| formula | symmetry | system | theory | remark | result | experiment |
|---|---|---|---|---|---|---|
| 24R-carborundum | No. 160 | - | LDA | - | theoretical widest gap near the Fermi level 1.665 eV; theoretical gap between filled and empty levels 1.665 eV | band gap = 2.73 eV (24R) |
| La6GeTe3S2 | C2/m | Se substituting for Te (site 2 of 2), 1 in 9 | LDA | - | density of states within about 0.4 eV of the Fermi level 0.428 states/eV per atom | - |
| IrPd3Ni4Si8 | Cm | neutral Pd vacancy (next to 2 Ni, 2 Pd and 6 Si), 32-atom cell, from the pure elements | GGA-PBEsol | - | formation energy 2.15 eV | - |
| Ta6Mo (101) surface | No. 139 | 9.6 Å thick | r²SCAN | - | density of states within about 0.2 eV of the Fermi level 0.841 states/eV per atom | - |
| La3Y2Au3 | - | (001) thin film, ≈11-Å-thick layer, indices in the ordered crystal's lattice basis | HSE06 | - | theoretical band gap 0.00 eV | - |
| body-centered tetragonal indium metal | - | - | HISS | doubtful | density of states within about 0.4 eV of the Fermi level 0.362 states/eV per atom | - |
| TiTaC2 | No. 123 | neutral V(C) center (next to 2 Ta and 4 Ti), 32-atom cell, chemical potentials of the pure elements | GGA-PBEsol | - | formation energy 0.72 eV | - |
| BaSrSeTe (11-20) surface | No. 160 | 11.6 Å thick | PET-OMAD-S (machine-learned potential) | - | surface energy 0.60 J/m2 | - |
| La4Bi3Te | I4/mmm | Pb substituting for Bi (site 2 of 2), 16.7% Pb | HSE03 | - | density of states within about 0.4 eV of the Fermi level 0.223 states/eV per atom | - |
| GaAl5As4Sb2 | No. 156 | neutral Sb(As) center (site 3 of 4), 48-atom simulation cell | r²SCAN | - | mean outward shift of the defect site's first shell of neighbours 0.123 Å; largest shift of a host atom 0.159 Å | - |
| rock-salt CdS | Fm-3m | Gd substituting for Cd, 1 in 16 | HSE06 | doubtful | net spin moment of the cell 7 μB; largest spin moment on one atom 6.860 μB | - |
| HfCu4Zn4 | I4/mmm | (100) surface, 16.8 Å film | r²SCAN | - | mean distance to the nearest neighbour 2.567 Å; distance between the film's outermost nuclei 15.61 Å; shortest distance between two atoms 2.498 Å | - |